Formula	Space group	System	Functional	Enthalpy of formation [eV/atom]	expt.
SbS2	P2_1	-	r2SCAN+rVV10	-0.24	-
La3Si3Sb	P2/m	-	r2SCAN meta-GGA	-0.91	-
Ga2C	P-1	-	r2SCAN meta-GGA	0.13	-
Pt2GaB2	P2_1	-	r2SCAN meta-GGA	-0.28	-
Sr2MoOS3	P1	-	r2SCAN meta-GGA	-1.99	-
LiSi3N4	Pbcn	-	r2SCAN meta-GGA	-1.22	-
AlSn2Bi	Pmn2_1	-	r2SCAN+rVV10	0.02	-
LaPd6Si3	P2_1/m	-	r2SCAN meta-GGA	-0.79	-
SnIr2O7	C2221	-	r2SCAN+rVV10	-1.10	-
TlMnO3	Pnma	-	r2SCAN meta-GGA	-1.42	-
ZnNi2ZrO5	Cmcm	-	r2SCAN+U	-1.94	-
TiW	Pm-3m	-	r2SCAN meta-GGA	0.14	-
InWO	P-3	-	r2SCAN meta-GGA	-0.97	-
Sr2Zn2SiN4	P2_1/c	-	r2SCAN meta-GGA	-0.85	-
berlinite (AlPO4)	P3121	-	r2SCAN meta-GGA	-2.86	formation enthalpy -1734 kJ/mol (hexagonal, 298.15 K)
MgCuZn3	P6_3/mmc	-	r2SCAN meta-GGA	0.00	-
Tc4Os3Al	C2/m	no spin	r2SCAN meta-GGA	-0.11	-
LuScO3	P63cm	-	r2SCAN meta-GGA	-3.81	-
AgInO(AsO4)	P-1	-	HSE06+D3	-1.07	-
MgWMo2Se6	P-1	-	r2SCAN+rVV10	-0.75	-
BeWN2	R3m	-	r2SCAN meta-GGA	-0.91	-
Nb3Ni2Si3	Cmcm	-	r2SCAN meta-GGA	-0.75	-
MoGa2B	P-3m1	-	r2SCAN meta-GGA	-0.14	-
Bi2CrS4	P21/m	-	r2SCAN+rVV10	-0.60	-